GGA-PBEsol gives Sn substituting for Sb in KLi2Sb (space group R3m) (1 in 8) (remark: doubtful: the moment doesn't fit the electron count, so bands are partly filled on this k-mesh) a net spin magnetization integrated over the cell of 0.534 μ_B and a largest local spin magnetic moment μ_spin of 0.127 μ_B.
vdW-DF gives a 2D sheet of trigonal Nb3S4 (space group P-3m1, No. 164) (2 layers) a WF of 5.81 eV.
r2SCAN+SOC gives tetragonal SnTiZr (space group P4/nmm, No. 129) an E_form of -0.51 eV per atom.
HISS gives the tetragonal Mo2V(001) surface (space group I4/mmm, No. 139) (18.4 Å film) a WF of 3.93 eV.
r²SCAN predicts that Ca4Ag2InGa (space group R-3m) has a density of electronic states g(E) within roughly 0.2 eV on either side of the Fermi level of 0.593 states/eV per atom.
GGA-PBEsol gives As replacing O (As_O) (5-fold site) in orthorhombic ReCs3O4 (space group Imm2, No. 44) (6.25% As) an a-axis length of 6.528 Å, a unit-cell edge length b of 9.528 Å, a c of 6.723 Å, an average distance from the dopant site to its nearest neighbor of 2.323 Å and an atomic volume change ΔΩ/Ω0 of 7.782 %.
HISS gives the rhombohedral Al3Ag5(11-20) surface (space group R3m, No. 160) (4.4 Å film) (remark: doubtful: the cells may differ in a second way, such as a distortion that only some of them made, so their differences needn't come from the stated change) a WF of 4.36 eV.
GGA-PBEsol gives the monoclinic RuSr3C4(010) surface (space group C2/m, No. 12) (5.6 Å film) a WF of 3.35 eV.